tetragonal PbTiO3, bismuth on the lead site, sublattice concentration 1/6 | DFT-PBE (remark: doubtful) | net magnetic moment of the simulation cell (spin only) 0.000 Bohr magnetons | max. atomic spin moment ms 0.000 Bohr magnetons
Cd2Zn3S5 in Cm, neutral Zn vacancy (site 1 of 3), 30-atom cell | DFT-PBE (remark: doubtful: the moment doesn't fit the electron count, so bands are partly filled on this k-mesh) | net magnetic moment of the simulation cell (spin only) 1.556 Bohr magnetons | max. atomic spin moment ms 0.225 Bohr magnetons
NaLiC2 in C2, strontium on the sodium site (14-fold site), sublattice concentration 1/6 | DFT (LDA) (remark: doubtful: a missing or small moment may come from starting with too little spin, or none) | net magnetic moment of the simulation cell (spin only) 0.000 Bohr magnetons | max. atomic spin moment ms 0.000 Bohr magnetons
NaMnO2 in P-1, neutral Li interstitial, 24-atom cell | DFT-PBEsol | net magnetic moment of the simulation cell (spin only) 1 Bohr magnetons | max. atomic spin moment ms 3.957 Bohr magnetons
Al2O3 in R3m, neutral vacancy on the aluminum sublattice (5-fold site), 35-atom host supercell | DFT-PBEsol | net magnetic moment of the simulation cell (spin only) 2.926 Bohr magnetons | max. atomic spin moment ms 0.372 Bohr magnetons
Mg2SnGeO6 in R3, neutral Sn vacancy, 40-atom cell | PBE+D3(BJ) | net magnetic moment of the simulation cell (spin only) 4 Bohr magnetons | max. atomic spin moment ms 0.505 Bohr magnetons
B2SbAs in P-4m2, neutral As vacancy, 32-atom cell | DFT-PBE (remark: doubtful) | net magnetic moment of the simulation cell (spin only) 0.999 Bohr magnetons
Li4Co3OF8 in Cm, neutral vacancy on the lithium sublattice (site 4 of 4), 48-atom host supercell | DFT-PBEsol (remark: doubtful: the moment doesn't fit the electron count, so bands are partly filled on this k-mesh) | net magnetic moment of the simulation cell (spin only) 27.33 Bohr magnetons | max. atomic spin moment ms 2.570 Bohr magnetons